| Compound | Space group | Case | Theory | Remark | Result |
|---|---|---|---|---|---|
| Al3Lu | Pm-3m, #221 | Lu-rich by 0.2 at.% | r2SCAN + dilute-defect thermodynamics | this method missed its lab check on diffusion in compounds; a lower path may exist | effective diffusion activation energy at 300 °C, Lu-site vacancy mechanism, E_f + Em 7.03 eV; Ea = E_f + Em for diffusion mediated by Al antisite-vacancy pairs at 300 °C, effective value 10.68 eV; effective diffusion activation energy at 300 °C, divacancy mechanism, including formation and migration terms 5.70 eV; effective activation energy for diffusion via the Lu interstitial at 300 °C (formation + migration) 2.70 eV |
| LuSi | Cmcm | 0.2 at.% excess Lu | PBEsol + dilute-defect thermodynamics | the same calculation in r2SCAN missed its lab check on diffusion in compounds | effective activation energy for Lu vacancy-mediated diffusion along the a axis at 300 °C (formation + migration) 6.29 eV; Ea = E_f + Em for diffusion along [100] mediated by Lu antisite-vacancy pairs at 300 °C, effective value 3.61 eV; effective activation energy for Lu interstitial-mediated diffusion along the a axis at 300 °C (formation + migration) 5.54 eV; effective activation energy for Si interstitial-mediated diffusion along the a axis at 300 °C (formation + migration) 6.37 eV |